First-principles data

LAK on r2SCAN geometries gives a Ga atom (bonded to 4 O; 3.38 Å from the defect) at interstitial H (charge +1; as a hydroxyl; nearest metals Ga at 2.4 Å, Zn at 2.5 Å, Ga at 2.9 Å, In at 3.0 Å and In at 3.0 Å) in non-crystalline In–Ga–Zn oxide with [In]:[Ga]:[Zn] = 1:3:2 (remark: such values missed their lab check; a learned potential made the glass) a ⁷¹Ga quadrupolar coupling constant C_Q of -12.6 MHz. LAK on r2SCAN geometries gives a Ga atom (bonded to 4 O; 3.03 Å from the defect) at interstitial H (charge -1; as H on metal; nearest metals Ga at 1.6 Å, In at 2.4 Å, Zn at 2.9 Å, Ga at 2.9 Å and Ga at 3.0 Å) in non-crystalline In–Ga–Zn oxide with [In]:[Ga]:[Zn] = 1:3:6 (remark: such values missed their lab check; a learned potential made the glass; usually not the lowest form at this charge) a ⁷¹Ga quadrupolar coupling constant C_Q of -28.1 MHz. LAK on r2SCAN geometries gives a Ga atom (bonded to 4 O; 3.55 Å from the defect) at an O vacancy holding one H (charge +1; as H on metal; the missing O was bonded to 2 In, 1 Ga and 1 Zn; nearest metals In at 2.0 Å, Zn at 2.1 Å, Ga at 2.2 Å, In at 2.8 Å and Zn at 3.2 Å) in am-InGaZnO4 (remark: such values missed their lab check; a learned potential made the glass; the sign means little, as η is near 1) a ⁷¹Ga quadrupolar coupling constant C_Q of 24.9 MHz. LAK on r2SCAN geometries predicts that a Ga atom (bonded to 4 O; 3.58 Å from the defect) at an O vacancy (charge +2; the missing O was bonded to 1 In, 2 Ga and 1 Zn; nearest metals Ga at 2.4 Å, Zn at 2.5 Å, In at 2.5 Å, Ga at 2.8 Å and Ga at 3.6 Å) in amorphous In-Ga-Zn oxide (In:Ga:Zn = 1:2:1) (remark: such values missed their lab check; a learned potential made the glass; the sign means little, as η is near 1) has a ⁷¹Ga quadrupolar coupling constant C_Q of 19.2 MHz. r²SCAN gives a Ga atom (bonded to 4 O at 1.80 to 1.93 Å) in non-crystalline In–Ga–Zn oxide with [In]:[Ga]:[Zn] = 2:2:1 (defect-free, quenched sample 1) (remark: such values missed their lab check; a learned potential made the glass) a ⁷¹Ga quadrupolar coupling constant C_Q of 23.9 MHz and a quadrupolar asymmetry parameter ηQ of 0.61. HSE06 on r2SCAN geometries predicts that a Ga atom (bonded to 4 O; 2.98 Å from the defect) at interstitial H (charge +1; as a hydroxyl; nearest metals Zn at 2.4 Å, In at 2.7 Å, Ga at 2.8 Å, In at 2.8 Å and Zn at 3.0 Å) in non-crystalline In–Ga–Zn oxide with [In]:[Ga]:[Zn] = 5:1:3 (remark: such values missed their lab check; a learned potential made the glass) has a ⁷¹Ga quadrupolar coupling constant C_Q of -13.7 MHz. r²SCAN predicts that a Ga atom (bonded to 5 O; 3.03 Å from the defect) at an O vacancy holding one H (charge -1; as H on metal; the missing O was bonded to 1 In and 2 Ga; nearest metals Ga at 1.4 Å, In at 1.9 Å, Ga at 2.1 Å, In at 3.4 Å and Ga at 3.5 Å) in amorphous In-Ga-Zn oxide (In:Ga:Zn = 1:4:1) (remark: such values missed their lab check; a learned potential made the glass; metals trap two of the electrons, and in HSE06 such forms are almost never as stable as charge +1) has a ⁷¹Ga quadrupolar coupling constant C_Q of -7.9 MHz and a quadrupolar asymmetry parameter ηQ of 0.89. LAK on r2SCAN geometries predicts that a Ga atom (bonded to 5 O at 1.88 to 2.04 Å) in non-crystalline In–Ga–Zn oxide with [In]:[Ga]:[Zn] = 3:2:1 (defect-free, quenched sample 2) (remark: such values missed their lab check; a learned potential made the glass) has a ⁷¹Ga quadrupolar coupling constant C_Q of -7.4 MHz. r²SCAN gives a Ga atom (bonded to 4 O; to 5 O without the defect; 2.42 Å from the defect) at an O vacancy (charge 0; the missing O was bonded to 1 In and 2 Ga; nearest metals Ga at 1.6 Å, In at 1.7 Å, Ga at 2.4 Å, Zn at 2.6 Å and In at 3.4 Å) in non-crystalline In–Ga–Zn oxide with [In]:[Ga]:[Zn] = 3:1:1 (remark: such values missed their lab check; a learned potential made the glass) a ⁷¹Ga quadrupolar coupling constant C_Q of -11.7 MHz and a quadrupolar asymmetry parameter ηQ of 0.42. HSE06 on r2SCAN geometries predicts that a Ga atom (bonded to 4 O at 1.83 to 1.87 Å) in non-crystalline In–Ga–Zn oxide with [In]:[Ga]:[Zn] = 2:1:3 (defect-free, quenched sample 1) (remark: such values missed their lab check; a learned potential made the glass) has a ⁷¹Ga quadrupolar coupling constant C_Q of 12.1 MHz. HSE06 on r2SCAN geometries predicts that a Ga atom (bonded to 4 O; 3.58 Å from the defect) at interstitial H (charge -1; as H on metal; nearest metals Ga at 1.7 Å, Ga at 1.8 Å, Ga at 3.2 Å, Ga at 3.3 Å and Ga at 3.6 Å) in Ga-Zn-O in the amorphous phase (Ga:Zn at. ratio 2:1) (remark: such values missed their lab check; a learned potential made the glass; usually not the lowest form at this charge; includes a lasting rearrangement of the glass; the sign means little, as η is near 1) has a ⁷¹Ga quadrupolar coupling constant C_Q of 12.5 MHz. LAK on r2SCAN geometries gives a Ga atom (bonded to 6 O; to 4 O without the defect; 2.39 Å from the defect) at interstitial H (charge +1; as a hydroxyl; nearest metals Ga at 2.3 Å, Ga at 2.4 Å, Ga at 2.5 Å, Ga at 2.5 Å and Ga at 3.1 Å) in Ga-Zn-O in the amorphous phase (Ga:Zn at. ratio 5:1) (remark: such values missed their lab check; a learned potential made the glass) a ⁷¹Ga quadrupolar coupling constant C_Q of 18.0 MHz. r2SCAN with semicore states gives a Ga atom (bonded to 4 O at 1.82 to 1.87 Å) in non-crystalline In–Ga–Zn oxide with [In]:[Ga]:[Zn] = 2:1:1 (defect-free, quenched sample 2) (remark: such values missed their lab check; a learned potential made the glass) a ⁷¹Ga quadrupolar coupling constant C_Q of -12.8 MHz. r²SCAN gives a Ga atom (bonded to 6 O at 1.86 to 2.20 Å) in In-Ga-O in the amorphous phase (In:Ga at. ratio 1:2) (defect-free, quenched sample 1) (remark: such values missed their lab check; a learned potential made the glass) a ⁷¹Ga quadrupolar coupling constant C_Q of 29.0 MHz and a quadrupolar asymmetry parameter ηQ of 0.13. r²SCAN predicts that a Ga atom (bonded to 4 O; 2.91 Å from the defect) at an O vacancy holding two H (charge 0; as two H on metals; the missing O was bonded to 3 In and 1 Ga; nearest metals Ga at 1.9 Å, In at 2.2 Å, In at 2.3 Å, In at 2.5 Å and In at 3.4 Å) in In-Ga-O in the amorphous phase (In:Ga at. ratio 2:1) (remark: such values missed their lab check; a learned potential made the glass) has a ⁷¹Ga quadrupolar coupling constant C_Q of 19.0 MHz and a quadrupolar asymmetry parameter ηQ of 0.56. r²SCAN predicts that a Ga atom (bonded to 5 O; 3.00 Å from the defect) at interstitial H (charge +1; as a hydroxyl; nearest metals Zn at 2.6 Å, In at 2.6 Å, In at 2.8 Å, Zn at 2.8 Å and Ga at 3.0 Å) in non-crystalline In–Ga–Zn oxide with [In]:[Ga]:[Zn] = 1:1:2 (remark: such values missed their lab check; a learned potential made the glass) has a ⁷¹Ga quadrupolar coupling constant C_Q of -10.5 MHz and a quadrupolar asymmetry parameter ηQ of 0.36. LAK on r2SCAN geometries predicts that a Ga atom (bonded to 4 O; 3.85 Å from the defect) at an O vacancy (charge 0; the missing O was bonded to 4 Zn; nearest metals Zn at 1.6 Å, Zn at 1.7 Å, Zn at 1.7 Å, Zn at 1.9 Å and Zn at 3.7 Å) in Ga-Zn-O in the amorphous phase (Ga:Zn at. ratio 1:5) (remark: such values missed their lab check; a learned potential made the glass) has a ⁷¹Ga quadrupolar coupling constant C_Q of 29.9 MHz. LAK on r2SCAN geometries predicts that a Ga atom (neighbours O at 1.81, 1.87 and 1.93 Å; H at 1.56 Å; nearest metal Zn at 2.87 Å; 1.56 Å from the defect) at an O vacancy holding one H (charge +1; as H on metal; the missing O was bonded to 1 In, 1 Ga and 1 Zn; nearest metals Ga at 1.9 Å, Zn at 2.3 Å, In at 2.6 Å, Zn at 3.0 Å and In at 3.5 Å) in non-crystalline In–Ga–Zn oxide with [In]:[Ga]:[Zn] = 4:2:3 (remark: such values missed their lab check; a learned potential made the glass) has a ⁷¹Ga quadrupolar coupling constant C_Q of 26.5 MHz and a quadrupolar asymmetry parameter ηQ of 0.86. HSE06 on r2SCAN geometries predicts that a Ga atom (bonded to 4 O at 1.84 to 1.89 Å) (the higher in coupling of 2 such) in Ga-Zn-O in the amorphous phase (Ga:Zn at. ratio 1:1) (defect-free, quenched sample 2) (remark: such values missed their lab check; a learned potential made the glass) has a ⁷¹Ga quadrupolar coupling constant C_Q of 13.2 MHz. LAK on r2SCAN geometries predicts that a Ga atom (bonded to 4 O; 3.99 Å from the defect) at an O vacancy (charge 0; the missing O was bonded to 2 In and 1 Ga; nearest metals Ga at 1.5 Å, In at 1.8 Å, Zn at 3.2 Å, In at 3.3 Å and Zn at 3.4 Å) in non-crystalline In–Ga–Zn oxide with [In]:[Ga]:[Zn] = 5:1:6 (remark: such values missed their lab check; a learned potential made the glass; includes a lasting rearrangement of the glass; the sign means little, as η is near 1) has a ⁷¹Ga quadrupolar coupling constant C_Q of -12.4 MHz. LAK on r2SCAN geometries gives a Ga atom (bonded to 5 O; 3.00 Å from the defect) at interstitial H (charge -1; as H on metal; nearest metals Ga at 1.5 Å, Ga at 2.3 Å, Ga at 3.0 Å, Ga at 3.4 Å and Ga at 3.5 Å) in am-Ga2O3 (remark: such values missed their lab check; a learned potential made the glass; usually not the lowest form at this charge; includes a lasting rearrangement of the glass) a ⁷¹Ga quadrupolar coupling constant C_Q of 5.8 MHz. r²SCAN gives a Ga atom (bonded to 4 O; 3.53 Å from the defect) at an O vacancy (charge 0; the missing O was bonded to 3 Ga; nearest metals Ga at 1.5 Å, Ga at 1.8 Å, Ga at 2.1 Å, Ga at 3.2 Å and Ga at 3.5 Å) in In-Ga-O in the amorphous phase (In:Ga at. ratio 1:5) (remark: such values missed their lab check; a learned potential made the glass) a ⁷¹Ga quadrupolar coupling constant C_Q of -16.7 MHz and a quadrupolar asymmetry parameter ηQ of 0.04. LAK on r2SCAN geometries predicts that a Ga atom (bonded to 4 O at 1.82 to 1.96 Å) in In-Ga-O in the amorphous phase (In:Ga at. ratio 1:1) (defect-free, quenched sample 3) (remark: such values missed their lab check; a learned potential made the glass; the sign means little, as η is near 1) has a ⁷¹Ga quadrupolar coupling constant C_Q of 23.4 MHz.